Computed values

* MnFe3Co, (010)-oriented film, about 8 Å thick (on the ordered crystal's own axes), with Pt for the outermost Mn: HSE06 total magnetic moment per atom 2.54 Bohr magnetons per atom
* MnAlB [C2/m, no. 12], (010) surface plane, 5.8 Å film: r2SCAN+rVV10 total magnetic moment per atom 0.66 Bohr magnetons per atom
* CrCoPt2 [I4/mmm, no. 139], (100) surface plane, 3.7 Å film: r2SCAN (remark: not the ground state) total magnetic moment per atom 1.70 Bohr magnetons per atom
* Fe3As [P63/mmc], (10-10) surface, 4.3 Å film: r2SCAN total magnetic moment per atom 2.04 Bohr magnetons per atom
* TiVO4 [P21/m, no. 11]: LDA+U total magnetic moment per atom 0.17 Bohr magnetons per atom
* Fe2Ir [C2/m, no. 12], (001) surface plane, 11.7 Å film: HSE06 total magnetic moment per atom 2.44 Bohr magnetons per atom
* Fe9Al8In4 [P1]: r2SCAN total magnetic moment per atom 0.91 Bohr magnetons per atom
* MnCuGa [P-62m, no. 189], (10-10) surface plane, 8.1 Å film: vdW-DF-cx total magnetic moment per atom 1.20 Bohr magnetons per atom